Calculated properties

Ta3In (P4/mmm) / GGA-PBEsol / electronic density of states near the Fermi level (within about 0.2 eV) 0.555 states/eV per atom / average Fermi velocity 3.610 10⁵ m/s / G_VRH 79.75 GPa / Hill-averaged Young's modulus 206.8 GPa / C11 254.1 GPa / C12 152.2 GPa
Al4Po2Se3 (No. 12) / r2SCAN+SOC / electronic density of states near the Fermi level (within about 0.2 eV) 0.280 states/eV per atom
AuCuPt4 (No. 123) / GGA-PBEsol / electronic density of states near the Fermi level (within about 0.2 eV) 1.229 states/eV per atom / G_VRH 60.33 GPa / Hill-averaged Young's modulus 167.3 GPa / C11 383.5 GPa / C12 160.4 GPa / C13 211.1 GPa
MoV5 (No. 164) / GGA-PBEsol / electronic density of states near the Fermi level (within about 0.2 eV) 1.414 states/eV per atom
AlInPd2 (No. 123) / HISS / electronic density of states near the Fermi level (within about 0.2 eV) 0.261 states/eV per atom / average Fermi velocity 10.48 10⁵ m/s / G_VRH 52.62 GPa / Hill-averaged Young's modulus 141.1 GPa / C11 198.7 GPa / C12 124.1 GPa
AuCo2Cu (No. 123) / HSE06 / electronic density of states near the Fermi level (within about 0.2 eV) 0.294 states/eV per atom / near-EF spin polarization -22.80 % / G_VRH 40.63 GPa / Hill-averaged Young's modulus 110.5 GPa / C11 165.4 GPa / C12 157.2 GPa
Ra2YMoO6 (Fm-3m), -1.5% biaxial strain in the (001) plane / r²SCAN / electronic density of states near the Fermi level (within about 0.2 eV) 0.379 states/eV per atom / strain energy 7.019 meV atom⁻¹ / average of the two in-plane principal stresses (tension taken as positive) -5.106 GPa
Al2RhTi (No. 99) / OFR2 / electronic density of states near the Fermi level (within about 0.2 eV) 0.769 states/eV per atom / average Fermi velocity 2.331 10⁵ m/s
AuZn2Al6 (P-62m) / LDA / electronic density of states near the Fermi level (within about 0.2 eV) 0.268 states/eV per atom
Pd2SrZr (No. 123) / LDA+SOC / electronic density of states near the Fermi level (within about 0.2 eV) 0.634 states/eV per atom / average Fermi velocity 4.068 10⁵ m/s
Hg5S4Se (No. 139) / GGA-PBEsol / electronic density of states near the Fermi level (within about 0.2 eV) 0.438 states/eV per atom
Ag2CuSiTe4 (I-42m), +2% uniaxial strain along [001] / GGA-PBEsol / electronic density of states near the Fermi level (within about 0.2 eV) 0.441 states/eV per atom / strain energy 1.025 meV atom⁻¹ / axial stress under uniaxial loading (tensile positive) 0.679 GPa